{"compound": "TlNbOBr4", "space_group": "C2, No. 5", "method": "DFT-HSE06", "computed bandgap [eV]": 1.8}
{"compound": "ScZrCoNi", "space_group": "F-43m, No. 216", "method": "DFT-r2SCAN", "unscreened plasma frequency [eV]": 2.66, "square root of the mean-square Fermi velocity [×10⁵ m/s]": 2.46, "figure of merit ρ_0λ [×10⁻¹⁶ Ω m²]": 20.3}
{"compound": "Co2(PO4)Cl", "space_group": "C2/c", "method": "r2SCAN+U", "computed E_g^dir [eV]": 3.32}
{"compound": "Ba2PtAu", "space_group": "P2_1/m, No. 11", "method": "DFT-r2SCAN", "mean net atomic charge of Ba from Bader analysis [e]": 1.23, "mean net atomic charge of Pt from Bader analysis [e]": -1.41, "mean net atomic charge of Au from Bader analysis [e]": -1.05}
{"compound": "Hf3TaSb", "space_group": "C2/m, No. 12", "method": "DFT-r2SCAN", "σ_abs/V for a small spherical nanoparticle in water at λ = 400–700 nm [μm²/μm³]": 12, "σ_abs/V for a small spherical nanoparticle in water at λ = 700–1350 nm [μm²/μm³]": 3.8}
{"compound": "V4AuInC2", "space_group": "P-6m2, No. 187", "method": "DFT-r2SCAN", "450 nm reflectance [%]": 54, "550 nm reflectance [%]": 56, "633 nm reflectance [%]": 60, "650 nm reflectance [%]": 60}
{"compound": "NaPbCuO4", "space_group": "Imma, No. 74", "method": "DFT-HSE06", "computed bandgap [eV]": 1.4}
{"compound": "HfRuP", "space_group": "Pnma", "method": "DFT-r2SCAN", "mean imaginary part of the interband dielectric function from 800 to 2500 nm": 20}
{"compound": "MgCu2Au8", "space_group": "C2/m, No. 12", "method": "DFT-r2SCAN", "product of resistivity and electron mean free path along the least favourable axis [×10⁻¹⁶ Ω m²]": 11.3}
{"compound": "KNdS2", "space_group": "R-3m, No. 166", "method": "r2SCAN+rVV10", "effective mass of electrons in the (001) plane [mₑ]": 0.50, "electron effective mass along c [mₑ]": 0.72}
{"compound": "BaMn2O(PO4)2", "space_group": "C2, No. 5", "method": "r2SCAN+U", "B/G": 2.13, "longitudinal elastic wave velocity (v_l) [km s⁻¹]": 5.15, "shear sound velocity [km s⁻¹]": 2.77, "Debye sound velocity v_D [km s⁻¹]": 3.09, "Debye temperature [K]": 388, "κ_ph,min [W/m-K]": 1.1}
{"compound": "Rb3I2Br", "space_group": "P-3m1, No. 164", "method": "r2SCAN+rVV10", "average electron effective mass [mₑ]": 0.36}
{"compound": "Mg2MnTe3", "space_group": "Cc, No. 9", "method": "r2SCAN+rVV10", "magnetic moment [Bohr magnetons per atom]": 0.0}
{"compound": "CaAgScCl6", "space_group": "P-31c", "method": "r2SCAN+rVV10 shifted to the HSE06 gap", "zero-frequency electronic refractive index": 1.83, "optical permittivity ε_opt": 3.34, "index of refraction at 589 nm": 1.87, "Δn (long-wavelength limit)": 0.016, "589 nm birefringence": 0.015, "Abbe no.": 30}
{"compound": "La2PtGa7", "space_group": "P-4m2, No. 115", "method": "DFT-r2SCAN", "450 nm reflectance [%]": 59, "550 nm reflectance [%]": 63, "633 nm reflectance [%]": 64, "650 nm reflectance [%]": 65}
{"compound": "Ti5Ta2FeCo2", "space_group": "P4/mbm", "method": "DFT-r2SCAN", "mean net atomic charge of Ti from Bader analysis [e]": 1.14, "mean net atomic charge of Ta from Bader analysis [e]": -0.20, "mean net atomic charge of Fe from Bader analysis [e]": -1.70, "mean net atomic charge of Co from Bader analysis [e]": -1.81}
{"compound": "MnCl2F", "space_group": "C2/m", "method": "r2SCAN+U", "Mn–F nearest-neighbor distance [angstrom]": 1.93, "Mn–Cl nearest-neighbor distance [angstrom]": 2.28}
{"compound": "TaPd5Al", "space_group": "P4/mmm", "method": "DFT-r2SCAN", "product of resistivity and electron mean free path along the least favourable axis [×10⁻¹⁶ Ω m²]": 53.4}
{"compound": "Hf4ZnGa3", "space_group": "Pmm2, No. 25", "method": "DFT-r2SCAN", "interband ε_2 at 3 eV": 10, "interband ε_2 at 5 eV": 9.5}
{"compound": "HfZr2Ir3", "space_group": "Immm, No. 71", "method": "DFT-r2SCAN", "unscreened plasma frequency [eV]": 3.72, "square root of the mean-square Fermi velocity [×10⁵ m/s]": 5.72, "figure of merit ρ_0λ [×10⁻¹⁶ Ω m²]": 21.1, "lowest plasma frequency ω_p [eV]": 2.55, "maximum plasma energy ħω_p [eV]": 4.39, "ρλ product along the best axis [×10⁻¹⁶ Ω m²]": 15.5}
{"compound": "Co2MnSi", "space_group": "P4/mmm, No. 123", "method": "r2SCAN + SOC", "spin magnetisation [T]": 1.33, "experimental value": "Co2MnSi (Fm-3m): saturation magnetisation = 1.282 T (bulk)"}
{"compound": "Mg2Ni2Ge", "space_group": "Immm, No. 71", "method": "DFT-r2SCAN", "absolute value of the nuclear quadrupole coupling constant of nickel [MHz]": 16.4, "highest Ni NQR frequency [MHz]": 8.42, "principal component of the electric field gradient at the germanium site [×10²¹ V/m²]": 16.5, "η_Q(Ge)": 0.71, "absolute value of the nuclear quadrupole coupling constant of germanium [MHz]": 78.3, "highest Ge NQR frequency [MHz]": 12.5}
{"compound": "BaNiSi", "space_group": "P4/nmm, No. 129", "method": "r2SCAN+rVV10", "mean atomic volume [A^3/atom]": 27}
{"compound": "BaSrMgSbP", "space_group": "Cmc2_1, No. 36", "method": "r2SCAN+rVV10", "compression modulus [GPa]": 40}
{"compound": "Li2Ca", "space_group": "Fd-3m", "method": "DFT-r2SCAN", "principal component of the electric field gradient at the lithium site [×10²¹ V/m²]": 0.00, "principal component of the electric field gradient at the calcium site [×10²¹ V/m²]": 0.00}
{"compound": "Cs3Li2NpBr9", "space_group": "P-3m1", "system": "237Np Mössbauer spectrum", "method": "DFT-r2SCAN", "Np IS vs. NpAl2 [mm/s]": -2}
{"compound": "Ni7Ga", "space_group": "Fm-3m", "method": "DFT-r2SCAN", "unscreened plasma frequency [eV]": 5.05, "square root of the mean-square Fermi velocity [×10⁵ m/s]": 3.11, "figure of merit ρ_0λ [×10⁻¹⁶ Ω m²]": 7.20, "degree of spin polarization of the current [%]": 17}
{"compound": "Hf3Al2N", "space_group": "P4132", "method": "DFT-r2SCAN", "remark": "metallic, and in good metals electrons carry most of the heat", "B/G": 1.62, "longitudinal elastic wave velocity (v_l) [km s⁻¹]": 5.29, "shear sound velocity [km s⁻¹]": 3.08, "Debye sound velocity v_D [km s⁻¹]": 3.42, "Debye temperature [K]": 403, "κ_ph,min [W/m-K]": 1.0}
{"compound": "SrLaSi4N7", "space_group": "P6_3mc, No. 186", "method": "DFT-r2SCAN", "absolute value of the nuclear quadrupole coupling constant of lanthanum [MHz]": 27.3, "highest La NQR frequency [MHz]": 5.84}
{"compound": "Mg8In3", "space_group": "C2/m", "method": "DFT-r2SCAN", "DOS at E_F [per eV per atom]": 0.37}
{"compound": "SrY2F8", "space_group": "C2, No. 5", "method": "DFT-r2SCAN", "Y–F nearest-neighbor distance [angstrom]": 2.19, "Sr–F nearest-neighbor distance [angstrom]": 2.51}
{"compound": "Mg5Ir4Sn", "space_group": "C2/m, No. 12", "method": "DFT-r2SCAN", "real part of the dielectric function at 633 nm": -7.4, "imaginary part of the dielectric constant at a wavelength of 633 nm": 17}